DFT results

| Formula | Space group | System | Functional | E_surf [J m⁻²] |
|---|---|---|---|---|
| Bi4GeTe4 | P-3m1 | (0001) surface | r²SCAN+D4 | 0.2 |